r2SCAN gives monoclinic Hf3ZrNi2Ge2Si2 in Cm a mean bond length at the Hf site for 8-fold coordination of 2.829 angstrom and a mean bond length at the Zr site for 8-fold coordination of 2.803 angstrom.
r2SCAN gives monoclinic Hf3TiGa2Si4 in Cm a mean bond length at the Hf site for 8-fold coordination of 2.780 angstrom and a mean bond length at the Ti site for 8-fold coordination of 2.754 angstrom.
r2SCAN gives orthorhombic MgHf2Ti3Ni6 in Immm a mean bond length at the Hf site for 8-fold coordination of 2.694 angstrom.
r2SCAN+D3(BJ) predicts that monoclinic HfTiZr2Se2O10 in Cm has a mean bond length at the Hf site for 8-fold coordination of 2.172 angstrom and a mean bond length at the Ti site for 8-fold coordination of 2.077 angstrom.